Computed values

diamond cubic Si [Fd-3m], Ge on Si's site next to interstitial O, charge 0
functional: r2SCAN meta-GGA
remark: such values missed their lab check; one k-point can split like atoms by about 0.3 eV; the frozen core may make Si's shifts 10 to 20% too large
Si 2p XPS binding energy shift from the pristine host (initial-state approximation, one atom 1.2 Å away from the defect center): 0.31 eV
Si 2p XPS binding energy shift from the pristine host (initial-state approximation, one atom 2.8 Å away from the defect center): 0.26 eV
Si 2p XPS binding energy shift from the pristine host (initial-state approximation, one atom 3.0 Å away from the defect center): 0.10 eV
initial-state Si 2p core-level binding-energy shift relative to the perfect crystal (single atom 3.1 Å from the defect center, lower value of the 2 inequivalent sites at that distance): -0.20 eV
initial-state Si 2p core-level binding energy shift relative to the pristine crystal for an atom 3.1 Å from the defect center (higher value of 2 inequivalent site types at that distance): 0.10 eV
Si 2p XPS binding energy shift from the pristine host (initial-state approximation, one atom 3.2 Å away from the defect center): -0.20 eV